Computed values

At the HISS level, tetragonal Mo2Al3 (space group I4/mmm, No. 139) (+2.4% biaxial strain in the (001) plane) shows a V/N of 16 Å^3/atom.
At the PBEsol+DMFT level, 3R-MoSe2 shows a long-time d-shell moment in the paramagnet (maximum over sites) of 0.000 μ_B and an instantaneous d-shell moment (maximum over sites) of 1.750 μ_B.
According to HSE06, RbAlS2 (space group Immm) has a lattice parameter a of 5.715 Å, a lattice parameter b of 7.057 Å, a c lattice constant of 11.81 Å, a D_calc of 2.462 g cm⁻³, an average nearest-neighbor distance ⟨dNN⟩ of 2.550 Å and a shortest Al nearest-neighbor distance of 2.237 Å.
At the r2SCAN level, orthorhombic RbMgInTe2 (space group Cmme, No. 67) (on the lattice of RbMgAuTe2) shows an average nearest-neighbor distance ⟨dNN⟩ of 3.008 Å and an average distance from the In site to its 2 nearest neighbors of 2.990 Å.
According to PBEsol, trigonal Ti3W3C4 (space group P3m1, No. 156) has a formation energy from the elements of -0.3 eV atom⁻¹.
At the HSE06 level, trigonal AgBi2 (space group P-3m1, No. 164) shows a formation energy from the elements of 0.2 eV atom⁻¹.
When SiC (6H, P63mc) is measured, the hole mass is 1 m_e (p-type, Hall measurements). According to PBEsol, 21R-SiC (remark: doubtful: the result may have an error that comes from the set-up or the analysis) has a reciprocal of the direction-averaged inverse hole effective mass of 0.620 m_0.
At the r2SCAN level, orthorhombic Bi2GeO5 (space group Cmc21, No. 36) shows a maximum distance from Ge to its first-shell neighbors of 1.801 Å.
According to r2SCAN, cubic Ca6HfS8 (space group Fm-3m, No. 225) (+1.5% uniaxial strain along [111]) has an electron effective mass of 0.57 m_0.
At the r2SCAN level, triclinic La3Y3PSb5 (space group P1, No. 1) (remark: doubtful: a label or description may not fit the structure that was computed) shows a lattice parameter b of 7.718 Å and a c lattice constant of 7.718 Å.
At the PET-OMat-S (machine-learned potential) level, orthorhombic Sc2Ni2Ge3 (space group Cmcm, No. 63) (-1% biaxial strain in the (001) plane) shows a V/N of 16 Å^3/atom.
At the SG4 level, triclinic Pb2Cd2SnSe5 (space group P-1, No. 2) (P-1 order with 60% unlike pairs) (remark: doubtful: it includes the strain energy of another functional's geometry) shows a formation energy from the elements of -0.5 eV atom⁻¹.
According to PBEsol, monoclinic Ca2CuF8 (space group C2/m, No. 12) (remark: doubtful: the gap is so narrow that the bands may be crossed or inverted) has a calculated Eg of 0.1 eV.
At the PBEsol level, tetragonal SrMgCoGa2 (space group P4/mmm, No. 123) (spins alternating (100) planes) shows a c lattice constant of 4.602 Å, a D_calc of 5.103 g cm⁻³ and an average nearest-neighbor distance ⟨dNN⟩ of 2.508 Å.
According to HSE06, monoclinic SrTaH7 (space group P21/m, No. 11) has a calculated Eg of 2.6 eV.
At the PET-OMat-S (machine-learned potential) level, rhombohedral CuAlSeTe (space group R3m, No. 160) shows an incompressibility of 52 GPa.
According to PBEsol, tetragonal LiAg2TaSe4 (space group P-42m, No. 111) has a formation energy from the elements of -0.6 eV atom⁻¹.
According to SevenNet-0 (machine-learned potential), tetragonal Ti8Ir3Cu5 (space group P4mm, No. 99) has a minimum optical phonon frequency ω_min at the Γ point (imaginary modes negative) of -37.39 cm^-1.
According to rev-vdW-DF2, triclinic Sb2S7 (space group P-1, No. 2) (-3% biaxial strain in the (001) plane) has an energy relative to the unstrained structure of 6.326 meV per atom and an average of the two in-plane principal stresses (tension taken as positive) of -1.311 GPa.
According to HSE06, orthorhombic SrPb4Se4S (space group Immm, No. 71) (-1% biaxial strain in the (100) plane) has a calculated Eg of 1.3 eV.
According to PBEsol, tetragonal Ti2Rh2Co2ZnAl (space group P-4m2, No. 115) has an electronic density of states near the Fermi level (within about 0.4 eV) of 0.605 states/eV per atom.
At the PBEsol level, rhombohedral AgSmS2 (space group R-3m, No. 166) shows a C12 of 70.01 GPa, a C13 of 54.85 GPa, a C33 of 75.16 GPa, a C44 of 13.47 GPa, a highest spin magnetic moment among all atomic sites of 5.291 μ_B and a Hill-averaged Poisson ratio of 0.388.
According to LDA, SrAgSn (space group P-6m2) (remark: doubtful) has a mean Fermi velocity ⟨vF⟩ of 7.723 10⁵ m/s.
At the SevenNet-l3i5 (machine-learned potential) level, MoW3Co8 (space group P-4m2) shows a minimum optical phonon frequency ω_min at the Γ point (imaginary modes negative) of 21.83 cm^-1.
In experiments on unstrained SiO2 (phase not stated), the band gap is 9.0 eV (300 K). According to DD-PBE0, monoclinic SiO2 (space group P21, No. 4) (+3% shear strain between [100] and [010]) has a calculated Eg of 10.3 eV.
According to PBEsol, tetragonal ThS2 (space group P4/nmm, No. 129) has a minimum optical phonon frequency ω_min at the Γ point (imaginary modes negative) of 44.88 cm^-1.
According to SevenNet-0 (machine-learned potential), cubic Sr2ScRuO6 (space group Fm-3m, No. 225) (remark: not the ground state) has a V/N of 13 Å^3/atom.
At the PET-MAD-S 1.6 (machine-learned potential) level, monoclinic YSc4BN6 (space group P2/m, No. 10) shows a V/N of 11 Å^3/atom.
At the PBEsol level, tetragonal Nb5Au2 (space group I4/mmm, No. 139) shows an electronic density of states near the Fermi level (within about 0.2 eV) of 0.956 states/eV per atom.
According to MN12-SX, triclinic Mg2CdAs2O8 (space group P-1, No. 2) (on the lattice of Mg2CuAs2O8) has a calculated smallest direct gap of 4.656 eV.
According to AM05, cubic BaAlBr6 (space group Fm-3m, No. 225) (on the lattice of CaAlBr6) has an electronic density of states near the Fermi level (within about 0.2 eV) of 0.980 states/eV per atom.
According to LDA+U, triclinic C10H6Cl2CuI4N2 (space group P-1, No. 2) has a highest spin magnetic moment among all atomic sites of 0.529 μ_B.